First-principles data

- FrSnAs in P63mc: PBEsol bulk modulus B 27 GPa
- ZrCo2Al(110) surface in Fm-3m, 8.5-Å-thick slab: PBEsol surface energy per unit area 2.1 J/m²
- Ge3Si5C6 in P1, substitutional sulfur impurity at the carbon site (site 6 of 6), 1 out of 12: r2SCAN substitutional energy 2.3 eV
- InGa2AlO6(110) surface in C2/c, 13.0-Å-thick slab: PBEsol+D3 electron affinity χ 4.7 eV
- CaCuAs in P-6m2, neutral vacant calcium site, 24-atom supercell: TASK N(E) within ~0.4 eV of EF 0.224 states/eV per atom
- Ga2Al3P3Sb2 in Imm2: PET-OMat-S (machine-learned potential) formation energy per atom -0.3 eV atom⁻¹
- TaWMoN3 in P3, Sb substituting for Mo, 1 in 6: SOGGA N(E) within ~0.4 eV of EF 0.541 states/eV per atom
- Ta2NbWSi8 in P2/m: r2SCAN N(E) within ~0.4 eV of EF 0.226 states/eV per atom
- Ni3P in P1: r2SCAN unit-cell parameter a 4.327 angstrom, b-axis length 6.633 angstrom, c 6.633 angstrom
- Sn2SiGe2 in Cm, substitutional phosphorus impurity at the germanium site (next to 1 Ge, 1 Si and 2 Sn), 6.25% P substitution: PBEsol N(E) within ~0.4 eV of EF 0.172 states/eV per atom
- RbKBrI(110) surface in P4/mmm, 6.9-Å-thick slab: r2SCAN average nearest-neighbor distance ⟨dNN⟩ 3.446 angstrom, distance between the top and bottom atomic planes of the slab 3.719 angstrom, min. internuclear distance 3.387 angstrom
- VTaCSe2, sheet: SCAN (remark: doubtful) E_vac − EF 4.9 eV